With GGA-PBEsol, we obtain for hexagonal YVN2 (space group P6_3/mmc) a frequency of the lowest Γ-point optical mode (negative values denote imaginary frequencies) of 105.6 1/cm. With DFT-LDA, we obtain for cubic IrRh7 (space group Fm-3m) a frequency of the lowest Γ-point optical mode (negative values denote imaginary frequencies) of 130.0 1/cm. With GFN1-xTB (tight binding), we obtain for hexagonal WMoS4 (space group P-6m2) (under uniaxial strain of -3% in the [11-20] direction) (remark: doubtful: it relaxed to a cell whose proportions differ from the given one's by over 8%) a frequency of the lowest Γ-point optical mode (negative values denote imaginary frequencies) of 21.98 1/cm. Calculations on trigonal Pb5Ge4Si3 (space group P3m1) with PET-OMat-S (machine-learned potential) yield a frequency of the lowest Γ-point optical mode (negative values denote imaginary frequencies) of 14.31 1/cm. With PET-OMat-S (machine-learned potential), we obtain for cubic TaFeAuAl (space group F-43m) (remark: not the ground state) a frequency of the lowest Γ-point optical mode (negative values denote imaginary frequencies) of 124.3 1/cm. Calculations on tetragonal Sr2HfSe4 (space group I4/mmm) with GGA-PBEsol yield a frequency of the lowest Γ-point optical mode (negative values denote imaginary frequencies) of -51.99 1/cm. Calculations on tetragonal Al3NSb2 (space group I-4m2) with PET-OMAD-S (machine-learned potential) yield a frequency of the lowest Γ-point optical mode (negative values denote imaginary frequencies) of 53.64 1/cm. With MACE-MPA-0 (machine-learned potential), we obtain for NbRu3 (space group P63/mmc) a frequency of the lowest Γ-point optical mode (negative values denote imaginary frequencies) of 58.31 1/cm. Calculations on delafossite ScCuO2 (space group R-3m) with DFT-LDA yield a frequency of the lowest Γ-point optical mode (negative values denote imaginary frequencies) of 136.4 1/cm. With PET-MAD-S 1.6 (machine-learned potential), we obtain for tetragonal Sr2Ca2Bi2S (space group I4/mmm) (-4.5% [001] uniaxial strain, lateral dimensions fixed) a frequency of the lowest Γ-point optical mode (negative values denote imaginary frequencies) of 42.90 1/cm. With GGA-PBEsol, we obtain for RbCl2F (space group P4/mmm) (+0.5% uniaxial strain along [100]) a frequency of the lowest Γ-point optical mode (negative values denote imaginary frequencies) of 48.05 1/cm. With r²SCAN, we obtain for rhombohedral Be2Zn3S2Se3 (space group R3m) a frequency of the lowest Γ-point optical mode (negative values denote imaginary frequencies) of 45.48 1/cm. With r²SCAN, we obtain for trigonal MgZn5S4Se2 (space group P3m1) (biaxial ε∥ = -1%, (0001) plane) a frequency of the lowest Γ-point optical mode (negative values denote imaginary frequencies) of 35.45 1/cm, a mean high-frequency relative permittivity of 5.387, an orientationally averaged refractive index in the long-wavelength limit of 2.321 and a signed birefringence (nε − nω) of 0.010. Calculations on NiIr3Co4 (space group C222) with r²SCAN yield a frequency of the lowest Γ-point optical mode (negative values denote imaginary frequencies) of 83.59 1/cm. With GGA-PBEsol, we obtain for trigonal Co2AlGa2 (space group P-3m1) a frequency of the lowest Γ-point optical mode (negative values denote imaginary frequencies) of 150.5 1/cm, a basal-plane resistivity due to electron-phonon scattering at 300 K of 16.44 μΩ·cm, a phonon-limited resistivity along the c axis at 300 K of 19.14 μΩ·cm, an electron-phonon mass enhancement parameter λ of 0.329 and a mean free path of electrons at 300 K of 5.413 nm. Calculations on rhombohedral Sr3Ca3GeS8 (space group R-3m) with GGA-PBEsol yield a frequency of the lowest Γ-point optical mode (negative values denote imaginary frequencies) of 71.32 1/cm.